Calculated properties

Task: estimate the HSE06 result for Sb_Se defect in a free-standing 1T-SnSe2 monolayer (remark: such sites, shapes and spins missed their lab check).
Answer: Sb height above the top atomic layer in charge state +1 0.36 Å, Sb Bader charge, charge state +1 0.60 e, net spin polarization N_↑ − N_↓ in the -1 charge state 0.0 μ_B, distance from Sb to the nearest Sn atom, charge state q = -1 2.84 Å and Sb Bader charge, charge state -1 -0.08 e